DFT results

Compound; Case; Theory; Remark; Result
fcc Ir(111) / Ti-terminated C49 TiSi2(010) junction; lower crystal first, 12:6 ratio of surface cells, max. strain 2.1%, 14° between close-packed directions of adjacent crystals; DFT-r2SCAN; "this method missed its lab check; an idealized interface"; work of adhesion between bottom Ir and top TiSi2 4.24 J/m^2
aqueous complex formation ([La(HO2)(H2O)7]^2+ + HO2^- = [La(HO2)2(H2O)5]^+ + 2 H2O); ligand, in any protonation state: peroxide; r²SCAN-D4/SMD//B3LYP-D4 with 12 explicit outer waters; "the same calculation in ωB97M-V/SMD missed its lab check; the method's mean absolute error on like measurements is 1.9 log units"; base-10 logarithm of the binding constant K at 25 °C 1.6
low-density a-InGaZnO4 (ρ = 4.75 g/cm³); "O atom (bonded to 2 In and 2 Zn; 3.41 Å from the defect) at an O vacancy (charge +2; the missing O was bonded to 3 In; nearest metals In at 2.2 Å, In at 2.3 Å, In at 2.6 Å, Ga at 3.3 Å and Zn at 3.7 Å)"; DFT-r2SCAN; "not checked against measurements; a learned potential made the glass; includes a lasting rearrangement of the glass; without the cell's charged background, about 0.2 eV higher per unit of positive charge; with the core hole its sign may differ"; "initial-state O 1s core-level binding energy shift relative to the O average in the defect-free film 0.18 eV; change in the atom's initial-state O 1s binding energy on introducing the defect 0.29 eV"
otherwise hydrogen-covered silicon (001)-(2×1) surface; "reaction SiH2Cl2(g) → SiHCl2* + H* (dissociative adsorption; SiHCl2 goes to the Ge atom and H to the Si atom) at the two atoms of one dimer (bare Si and bare Ge), lateral cell area of 2.36 nm²"; transition-state theory on r²SCAN+rVV10; this method missed its lab check on barriers; "log10 of the rate constant in s⁻¹ from the adsorbed state at 800 °C 11.3; log10 of the rate constant in s⁻¹ from the adsorbed state at 1000 °C 11.4"